First-principles data

Q: What does optB88-vdW give for tetragonal Ba$_{2}$Ag$_{2}$SeTeF$_{2}$ [P4mm, tetragonal] ((100) in-plane biaxial strain of +3%, no out-of-plane cell relaxation)?
A: The computed minimum direct band gap is 1.017 eV.

Task: estimate the DFT-PBEsol result for orthorhombic Zn$_{6}$STe$_{5}$ [C222, orthorhombic].
Answer: B$_{0}$ 54 GPa

Q: What does DFT (r2SCAN) give for the cadmium telluride CdTe (under 2 GPa)?
A: The computed band-gap energy is 1.3 eV.
Experimentally, CdTe (F-43m) at ambient pressure has a band gap of 1.45 eV (298 K).

Task: estimate the RS-DDH result for triclinic Te$_{2}$O$_{3}$F$_{2}$ [P$\bar{1}$, triclinic] (-1% (001) biaxial strain).
Answer: computed minimum direct band gap 5.523 eV

Task: estimate the DFT-PBEsol result for hexagonal lanthanum palladium copper germanide La$_{2}$PdCuGe$_{2}$ [P$\bar{6}$m2, hexagonal] (uniaxially strained by +2.4% along [1$\bar{1}$00], zero transverse strain) (remark: without LO-TO splitting).
Answer: ω$_{max}$(Γ) 218 cm^-1

Q: What does hybrid DFT (HSE06) give for cubic ScRhNiHg intermetallic [F$\bar{4}$3m, cubic]?
A: The formation enthalpy is -0.5 eV per atom.

Q: What does HSE06+D3(BJ) give for monoclinic SO$_{3}$ [P2$_{1}$/c, monoclinic] (+0.75% (001) biaxial strain) (remark: without LO-TO splitting)?
A: The ω$_{max}$(Γ) is 1563 cm^-1.

Task: estimate the DFT (r2SCAN) result for rhombohedral ordered MgSe$_{0.5}$Te$_{0.5}$ [R3m, rhombohedral].
Answer: cell parameter a 4.384 angstrom, c 21.55 angstrom, calculated density 3.545 g/cm³ and average nearest-neighbor distance 2.634 angstrom

Task: estimate the hybrid DFT (HSE06) result for tetragonal NiAgIn$_{4}$ intermetallic [P4/mmm, tetragonal].
Answer: B$_{0}$ 67 GPa

Q: What does PET-OMAD-S (machine-learned potential) give for tetragonal indium aluminum phosphide InAl$_{2}$P$_{3}$ [I$\bar{4}$m2, tetragonal] (under 4 GPa)?
A: The volume per atom is 21 Å3/atom.

Task: estimate the SCAN result for orthorhombic aluminum niobium oxide AlNbO$_{4}$ [Cmmm, orthorhombic] (+1.5% [100] uniaxial strain).
Answer: computed minimum direct band gap 1.782 eV

Q: What does PET-MAD-S 1.6+D3(BJ) (machine-learned potential) give for beta-V$_{2}$O$_{5}$ (-1.2% [100] uniaxial strain)?
A: The E(ε) − E(0) is 0.728 meV atom⁻¹ and the σ (uniaxial, tension positive) is -1.781 GPa.

Task: estimate the N12-SX result for BaMgNF [P4/nmm].
Answer: computed band-gap energy 3.5 eV

Q: What does r²SCAN+D4 give for K6Au2IBr3 [C2]?
A: The formation enthalpy is -1.4 eV per atom.

Task: estimate the optPBE-vdW result for monoclinic zirconium indium arsenide Zr$_{2}$InAs [Cm, monoclinic].
Answer: volume per atom 23 Å3/atom

Q: What does DFT (r2SCAN) give for monoclinic AlNb$_{4}$ intermetallic [C2/m, monoclinic]?
A: The lowest zone-center optical phonon frequency (negative if imaginary) is 103.1 cm^-1.